DFT results

CoHoGe2 [Cmcm] / r²SCAN / mean Bader basin volume (Ho) 16.3 Å³ / mean Bader basin volume (Co) 14.0 Å³ / mean Bader basin volume (Ge) 19.4 Å³
SnInPbBr5 [C2/c] / r²SCAN+rVV10 / mean Bader basin volume (Pb) 25.8 Å³ / mean Bader basin volume (In) 33.5 Å³ / mean Bader basin volume (Sn) 25.1 Å³ / mean Bader basin volume (Br) 38.9 Å³
AlPd2Ba2 [Fdd2] / r²SCAN / mean Bader basin volume (Ba) 28.6 Å³ / mean Bader basin volume (Pd) 30.3 Å³ / mean Bader basin volume (Al) 19.0 Å³
In2Au9Ba [R-3m] / r²SCAN / mean Bader basin volume (Ba) 24.2 Å³ / mean Bader basin volume (Au) 20.8 Å³ / mean Bader basin volume (In) 21.8 Å³
Cu4In [Imma] / r²SCAN / mean Bader basin volume (Cu) 12.7 Å³ / mean Bader basin volume (In) 16.4 Å³
RTA (rubidium titanyl arsenate) / r²SCAN / mean Bader basin volume (Rb) 26.0 Å³ / mean Bader basin volume (Ti) 7.0 Å³ / mean Bader basin volume (As) 7.7 Å³ / mean Bader basin volume (O) 15.5 Å³
Sn2V6YGe4 [P6/mmm] / r²SCAN / mean Bader basin volume (Y) 14.6 Å³ / mean Bader basin volume (V) 12.0 Å³ / mean Bader basin volume (Sn) 22.6 Å³ / mean Bader basin volume (Ge) 20.1 Å³
GaIrNiTi [I-4m2] / r²SCAN / mean Bader basin volume (Ti) 9.0 Å³ / mean Bader basin volume (Ni) 12.4 Å³ / mean Bader basin volume (Ir) 20.3 Å³ / mean Bader basin volume (Ga) 12.1 Å³
Rb2CaCe2S6 [C2/m] / r²SCAN+rVV10 / mean Bader basin volume (Rb) 28.9 Å³ / mean Bader basin volume (Ca) 13.7 Å³ / mean Bader basin volume (Ce) 18.5 Å³ / mean Bader basin volume (S) 34.8 Å³
orthorhombic copper germanate / r²SCAN+U / mean Bader basin volume (Cu) 10.5 Å³ / mean Bader basin volume (Ge) 7.7 Å³ / mean Bader basin volume (O) 14.1 Å³
RbMgC2O6 [C2/c] / r²SCAN / mean Bader basin volume (Rb) 25.4 Å³ / mean Bader basin volume (Mg) 4.7 Å³ / mean Bader basin volume (C) 3.1 Å³ / mean Bader basin volume (O) 16.1 Å³
Al2InSc9 [P4/mmm] / r²SCAN / mean Bader basin volume (Sc) 16.2 Å³ / mean Bader basin volume (In) 39.7 Å³ / mean Bader basin volume (Al) 37.1 Å³